Simulation summary

At the r2SCAN meta-GGA level, an In atom (neighbours O at 2.06, 2.08, 2.17 and 2.25 Å; H at 1.88 Å; nearest metal In at 3.09 Å; 1.88 Å from the defect) at an O vacancy holding one H (charge +1; as H on metal; the missing O was bonded to 2 In and 1 Ga; nearest metals In at 2.0 Å, In at 2.2 Å, Ga at 2.9 Å, Ga at 3.1 Å and Zn at 3.2 Å) in low-density a-InGaZnO4 model with ρ = 5.53 g·cm⁻³ (remark: such values missed their lab check, which had only other elements; a learned potential made the glass) shows a nuclear quadrupole interaction constant C_Q(¹¹⁵In) of 194 MHz and an asymmetry parameter η of the electric field gradient tensor of 0.78.